{"formula": "As1 Ga3 N1 P1", "sg": "Cm, no. 8", "case": "ε_biax = +1% in the (001) plane", "xc": "DFT (PBE)", "density of states within about 0.2 eV of the Fermi level [states/eV per atom]": 0.012}
{"formula": "Nb1 O6 Ta1 Zr1", "sg": "P3m1, no. 156", "xc": "SevenNet-0 (machine-learned potential)", "volume [Å³/atom]": 11}
{"formula": "As1 In2 N1", "sg": "P-4m2, no. 115", "xc": "r2SCAN meta-GGA", "bulk modulus [GPa]": 87}
{"formula": "I6 Na3 Sc1", "sg": "Fm-3m, no. 225", "xc": "SevenNet-0 (machine-learned potential)", "volume [Å³/atom]": 42}
{"formula": "tantalum pentoxide", "sg": "I4/mmm, no. 139", "xc": "DFT (PBEsol)", "lowest optical phonon at the zone centre (negative if imaginary) [cm⁻¹]": -176.9, "mean electronic relative permittivity": 4.195, "long-wavelength refractive index (mean over directions)": 2.048, "expt.": "Ta2O5 (phase not stated): electronic permittivity 4.84 (refractive index squared), refractive index 2.28 (at 400 nm)"}
{"formula": "O3 Sn2 Zn1", "case": "two-dimensional (2D) nanosheet", "xc": "DFT (PBEsol)", "electron affinity [eV]": 2.9}
{"formula": "Al2 N7 Sc4 Y1", "sg": "R3m, no. 160", "xc": "PET-OMat-S+D3(BJ) (machine-learned potential)", "bulk modulus [GPa]": 205}
{"formula": "Ba2ZrTiO6", "sg": "Fm-3m", "xc": "PET-OMat-S (machine-learned potential)", "volume [Å³/atom]": 14}
{"formula": "ordered In0.5Ga0.25Al0.25P", "sg": "P3m1, no. 156", "case": "with the lattice vectors of In2GaAlAs4", "xc": "HSE06 hybrid DFT", "calculated band gap [eV]": 1.0, "expt.": "unstrained In0.5Ga0.25Al0.25P (alloy, F-43m): band gap 2.25 eV (disordered alloy, at direct-indirect crossover composition)"}
{"formula": "ordered Sr0.5Ca0.5GaHF4", "sg": "I4/mmm, no. 139", "case": "ε_biax = +2% in the (100) plane", "xc": "DFT (PBEsol)", "volume [Å³/atom]": 14}
{"formula": "PbNb2O6", "sg": "R3", "xc": "DFT (PBEsol)", "calculated band gap [eV]": 2.5}
{"formula": "Au2ZnSiS4", "sg": "I-42m", "case": "at 4 GPa", "xc": "rev-vdW-DF2", "calculated smallest direct gap [eV]": 0.479}
{"formula": "barium carbide", "sg": "C2/c, no. 15", "xc": "WC", "calculated band gap [eV]": 1.9}
{"formula": "Ag1 Ca5 Ni2", "sg": "I4/mcm, no. 140", "xc": "DFT (PBE)", "calculated gap between filled and empty bands at the mesh's k-points, which can be wider than the band gap (0 if under 0.1 eV) [eV]": 0.00}
{"formula": "Al8 Fe4 Th1", "sg": "I4/mmm, no. 139", "xc": "PET-OMat-S (machine-learned potential)", "bulk modulus [GPa]": 120}
{"formula": "AgZn", "sg": "Pm-3m", "case": "on the lattice of MnZn", "xc": "DFT (PBE)", "density of states within about 0.2 eV of the Fermi level [states/eV per atom]": 0.227, "mean Fermi velocity [10⁵ m/s]": 14.60, "shear modulus (Hill average) [GPa]": 41.50, "Young's modulus (Hill average) [GPa]": 115.9, "elastic constant C11 [GPa]": 199.5, "elastic constant C12 [GPa]": 180.4}
{"formula": "tin selenide", "case": "two-dimensional (2D) nanosheet", "xc": "PW91", "remark": "doubtful: the cell's symmetry or starting geometry may have kept it from a lower structure", "electron affinity [eV]": 3.5}
{"formula": "Co2NiSi6", "sg": "Immm", "case": "at 20 GPa", "xc": "r2SCAN meta-GGA", "density of states within about 0.2 eV of the Fermi level [states/eV per atom]": 0.182}
{"formula": "GeSi7", "sg": "R3m", "xc": "GFN1-xTB (tight binding)", "calculated smallest direct gap [eV]": 0.991}
{"formula": "monoclinic WO3", "sg": "P21/c", "case": "+4.5% biaxial strain in the (001) plane", "xc": "PET-OMat-S (machine-learned potential)", "remark": "doubtful", "energy relative to the unstrained cell [meV/atom]": 50.74, "mean in-plane stress, positive in tension [GPa]": 9.485}
{"formula": "Se4 Sn1 Ti1", "sg": "P-3m1, no. 164", "xc": "PBE+D3(BJ)", "lattice constant a [Å]": 3.680, "lattice constant c [Å]": 11.82, "density [g/cm³]": 5.778, "mean distance to the nearest neighbour [Å]": 2.636, "shortest distance from Sn to its first shell of neighbours [Å]": 2.685, "longest distance from Sn to its first shell of neighbours [Å]": 2.685}
{"formula": "Ca2TiZrO6", "sg": "P4/mmm", "xc": "DFT (PBEsol)", "remark": "doubtful: it includes the strain energy of another functional's geometry", "formation energy [eV/atom]": -3.2}
{"formula": "C7 Mo6 W1", "sg": "Cm, no. 8", "xc": "DFT (PBE)", "volume [Å³/atom]": 10}
{"formula": "Pt1 Si1 Ti1", "sg": "F-43m, no. 216", "xc": "CHGNet 0.3.0 (machine-learned potential)", "volume [Å³/atom]": 17}
{"formula": "Pt1 Se4 Zr1", "case": "two-dimensional (2D) nanosheet", "xc": "HSE03", "calculated band gap [eV]": 0.6}
{"formula": "C2 In2 Li1 Tl1", "sg": "P-6m2, no. 187", "xc": "DFT (PBEsol)", "remark": "without LO-TO splitting", "highest zone-center phonon frequency [cm-1]": 1384}
{"formula": "Re1 Ta1 V1", "sg": "Imma, no. 74", "xc": "DFT (PBEsol)", "density [g/cm³]": 15.09, "mean distance to the nearest neighbour [Å]": 2.663, "lattice constant a [Å]": 5.029, "lattice constant b [Å]": 5.146, "lattice constant c [Å]": 7.113, "mean distance from the Ta site to its 16 nearest neighbours [Å]": 3.005}
{"formula": "Br1 I5 K2 Si1", "sg": "I4mm, no. 107", "xc": "r2SCAN meta-GGA", "volume [Å³/atom]": 39}
{"formula": "In2GaAlS6", "sg": "P-6m2", "case": "at 1 GPa", "xc": "r2SCAN meta-GGA", "change in volume [%]": -1.137}
{"formula": "hafnium germanate", "sg": "Cmmm, no. 65", "xc": "DFT (PBE)", "hole mass (harmonic mean over directions) [m_e]": 1.720}
{"formula": "Al4SbAs3", "sg": "P-43m", "xc": "PW91", "Poisson's ratio (Hill average)": 0.254, "Vickers hardness (empirical estimate) [GPa]": 5.547, "longitudinal speed of sound in a polycrystal [km/s]": 5.438, "transverse speed of sound in a polycrystal [km/s]": 3.122, "elastic Debye temperature [K]": 352.9}
{"formula": "ordered GaTe0.5Se0.5", "sg": "P-3m1, no. 164", "case": "uniaxially strained by -0.75% along [1-100]", "xc": "PBE+D3(BJ)", "remark": "without LO-TO splitting", "highest zone-center phonon frequency [cm-1]": 295}